Calculated properties

Calculations on Ni₂Fe [Cmmm] with DFT (PBEsol) yield a phonon-limited electrical resistivity at 300 K in the lowest-resistivity direction of 2.17 μΩ cm, an average transport spin polarization P (phonon scattering only) of 94 %, an absolute value of the average spin polarisation of the phonon-limited current of 94 % and a max. current spin polarization P_max over all directions (e–ph scattering only) of 96 %.
With r²SCAN+U, we obtain for Mg3WO6 [P21/c] a volumetric mass density of 5.91 g/cm^3 and a decomposition energy (negative if stable) of 122 meV/atom.
With DFT (r2SCAN), we obtain for MoV₂H [I-4m2] an electrical resistivity of a square nanowire 8 nm wide at 300 K (r2SCAN) of 25.9 μΩ cm.
Calculations on Y4NiRh3BiTe3 [R3m] with r²SCAN+rVV10 yield a shear modulus μ of 51 GPa and a Young's modulus of elasticity of 131 GPa.
With DFT (r2SCAN), we obtain for ScNaS₂ [R-3m] a mean atomic volume of 20.1 Å3/atom.
Calculations on GaAgSi₂P₄ [I-4] with DFT (r2SCAN) yield a magnetization M of 0.00 μB per atom.
With fully quasi-harmonic phonons in HSE06 (with r²SCAN's k-mesh correction), we obtain for titanium(IV) oxide-II [Pbcn] an average linear thermal expansion coefficient at 300 K (HSE06, full QHA) of 6.9 ×10⁻⁶ K⁻¹. When TiO2 (phase not stated) is measured, the linear thermal expansion coefficient is 9.4 10⁻⁶/K (ceramic).
With DFT (r2SCAN), we obtain for Sc2SeS [R3m] a magnetization M of 0.00 μB per atom.